{"formula": "CaPPd₂", "sg": "Cmcm", "xc": "DFT-r2SCAN", "Pd–P nearest-neighbor distance [Å]": 2.40, "Ca–P nearest-neighbor distance [Å]": 2.84}
{"formula": "Ca₂Pd₉Sc", "sg": "P4/mmm", "xc": "DFT-r2SCAN", "shortest Pd–Pd bond length [Å]": 2.78, "Sc–Pd nearest-neighbor distance [Å]": 2.78, "Ca–Pd nearest-neighbor distance [Å]": 2.87}
{"formula": "BiCdInCl6", "sg": "P-31c", "xc": "r2SCAN+rVV10", "Cd–Cl nearest-neighbor distance [Å]": 2.64, "Bi–Cl nearest-neighbor distance [Å]": 2.72, "In–Cl nearest-neighbor distance [Å]": 3.12}
{"formula": "Al₃Cu₁₂Ge", "sg": "P4/mmm", "xc": "DFT-r2SCAN", "Cu–Al nearest-neighbor distance [Å]": 2.57, "shortest Cu–Cu bond length [Å]": 2.57, "Cu–Ge nearest-neighbor distance [Å]": 2.58}
{"formula": "Sc3Au4Al7", "sg": "C2/m", "xc": "DFT-r2SCAN", "Au–Al nearest-neighbor distance [Å]": 2.49, "Sc–Al nearest-neighbor distance [Å]": 3.02, "Sc–Au nearest-neighbor distance [Å]": 3.03}
{"formula": "AlC₂Mn₄Si", "sg": "P6̄m2", "xc": "DFT-r2SCAN", "Mn–C nearest-neighbor distance [Å]": 1.96, "Mn–Si nearest-neighbor distance [Å]": 2.51, "Mn–Al nearest-neighbor distance [Å]": 2.67}
{"formula": "lithium scandium bromide (Li₃ScBr₆)", "sg": "C2", "xc": "r2SCAN+rVV10", "Sc–Br nearest-neighbor distance [Å]": 2.65, "Li–Br nearest-neighbor distance [Å]": 2.67}
{"formula": "CuY₂Zn₅", "sg": "Cmcm", "xc": "DFT-r2SCAN", "Cu–Zn nearest-neighbor distance [Å]": 2.42, "shortest Zn–Zn bond length [Å]": 2.48, "Y–Zn nearest-neighbor distance [Å]": 2.99}
{"formula": "Cs3Mo2O7Br", "sg": "P63/mmc", "xc": "DFT-r2SCAN", "Mo–O nearest-neighbor distance [Å]": 1.74, "Cs–O nearest-neighbor distance [Å]": 3.14, "Cs–Br nearest-neighbor distance [Å]": 3.46}
{"formula": "AgLa₂Sn₃", "sg": "Fmmm", "xc": "DFT-r2SCAN", "Ag–Sn nearest-neighbor distance [Å]": 2.64, "La–Sn nearest-neighbor distance [Å]": 3.48}
{"formula": "C₁₅H₁₁Br₂MnN₃", "sg": "C2/c", "xc": "r2SCAN+rVV10", "C–H nearest-neighbor distance [Å]": 1.08, "C–N nearest-neighbor distance [Å]": 1.33, "Mn–N nearest-neighbor distance [Å]": 2.18, "Mn–Br nearest-neighbor distance [Å]": 2.50}
{"formula": "Y12Cu5Sn", "sg": "Immm", "xc": "DFT-r2SCAN", "shortest Cu–Cu bond length [Å]": 2.44, "Y–Cu nearest-neighbor distance [Å]": 2.76, "Y–Sn nearest-neighbor distance [Å]": 3.39}
{"formula": "Ba₂LaO₆Ta", "sg": "C2/m", "xc": "DFT-r2SCAN", "Ta–O nearest-neighbor distance [Å]": 2.00, "La–O nearest-neighbor distance [Å]": 2.39, "Ba–O nearest-neighbor distance [Å]": 2.70}
{"formula": "Ni₂Sc₃Y₂", "sg": "C2/m", "xc": "DFT-r2SCAN", "Sc–Ni nearest-neighbor distance [Å]": 2.58, "Y–Ni nearest-neighbor distance [Å]": 2.81}
{"formula": "rubidium ditungstate (Rb₂W₂O₇)", "sg": "Pbam", "xc": "DFT-r2SCAN", "W–O nearest-neighbor distance [Å]": 1.76, "Rb–O nearest-neighbor distance [Å]": 2.77}
{"formula": "BaLa₃S₄", "sg": "P6₃/mmc", "xc": "r2SCAN+rVV10", "La–S nearest-neighbor distance [Å]": 2.93, "Ba–S nearest-neighbor distance [Å]": 3.14}